crystal  space group  case  method  remark  result
Mg at the Σ5 (210)/[001] symmetric tilt GB in body-centred cubic Mo  -  one segregated atom for every 0.89 nm² of boundary  r2SCAN  not checked against measurements  free-surface segregation energy from a substitutional site in bulk Mo (negative if bound) (solute at its most stable site on either fracture surface) -2.25 eV
gaseous B(CH2Ph)Cl2  -  -  PBE0-D3(BJ)  -  dipole moment 1.34 D; HOMO energy -7.14 eV; calculated HOMO-LUMO gap 5.65 eV; zero-point energy 330.6 kJ/mol; standard entropy at 298 K 403 J/(mol K); harmonic wavenumber of the strongest infrared band 981 cm-1
GaN (gallium nitride)  -  interstitial O atom (Oᵢ), spin magnetic moments of 1 and 0 μB in charge states +1 and 0, respectively  HSE06  the same atoms are lower as another defect  mass-weighted displacement ΔQ between the charge states (+1/0) 3.56 amu^½ Å; largest displacement of an atom between the charge states (+1/0) 0.41 Å
otherwise clean Si(001)-2×1, with one C atom just under the site  -  reaction SiH2Cl* → SiHCl* + H* (decomposition of an adsorbed fragment; the group's H moves to a surface Si atom that is three or more bonds from its site, and its Si atom bonds to a surface Si atom that is two bonds from its site) at the two atoms of one dimer (Si-SiH2Cl and Si-Cl), 2.36 nm² cell  rev-vdW-DF2//r2SCAN+rVV10  not checked against measurements; other bonds change too  reaction energy -1.00 eV
bare r-TiO₂(110) (r = rutile)  -  top Ti atom (originally bonded to 5 O) carrying 3 acac (the surface has 3 H on its O atoms), simulation cell with a 1.15 nm² cross-section parallel to the surface  r2SCAN+rVV10  a state may be metastable; crowded by its periodic images; sensitive to the slab's thickness  Bader charge of the Ti atom 2.37 e; total Bader charge of the ligands -1.73 e; outward displacement of the Ti atom 3.30 Å; length of the Ti atom's shortest bond to the surface 1.81 Å; number of the Ti atom's remaining bonds to the surface 1
Si(100)-(2×1) with 0.5 ML NH₂ and 0.5 ML H (one of each on every dimer, NH₂ all on one side of the row)  -  band of the Si-N stretch of NH2 bonded to Si (mixed with the motion of the slab's own bonds; 3 modes per cell) at the reacting site before the step N-H* + MoO2Cl2 → N-MoO2Cl* + HCl, cell covering 1.2 square nanometres  r2SCAN+rVV10  -  mean length of the stretching bonds 1.743 Å; Cartesian force constant between the bond's two atoms (along the bond) 19.8 eV/Å²; share of the named motion in the band 73 %
the second transition state in the aqueous cleavage of the Si-C bond of Si(OSiH3)2(OH)-CH3 (a cluster model of a low-k organosilicate) by water  -  3 further explicit waters, in pure water, associative path; at this point: Si-C breaks and H transfer  B3LYP-D4/C-PCM  -  Si-C distance (bond to the leaving group) 2.069 Å; magnitude of the imaginary frequency 1296 cm-1
low-temperature Ni₃Sn₂  -  at the r2SCAN equilibrium geometry, lattice constants ordered b < a < c  PBEsol  -  ballistic conductance per area (across the (111) plane) 0.520 ×10¹⁵ S/m²
Ru(0001), with a quarter layer of O in hcp hollows (2×2)  -  tricarbonyl(2,3-dimethylbutadiene)ruthenium adsorbed, 1.01 nm² cell  r2SCAN+rVV10  not checked against measurements  molecular adsorption energy (negative if bound) -3.73 eV
gas-phase dissociation Zn(OH)(Me-amd) → Zn(OH) + Me-amd  -  Me-amd: N,N'-dimethylacetamidinato  r2SCAN-D4//ωB97X-D3(BJ)  not checked against measurements  bond dissociation energy at 0 K 3.43 eV
CdSe (cadmium selenide)  P6₃mc, #186  (0001) I3 (T2) stacking fault  PBEsol on r2SCAN geometries  not checked against measurements  fault energy -3.1 mJ/m²
the gas-phase dissociative electron attachment e⁻ + SnH3(SH) → SnH3⁻ + SH  -  -  PBE0-D3(BJ)//ωB97X-D3(BJ)  not checked against measurements  thermochemical threshold energy at 0 K 1.24 eV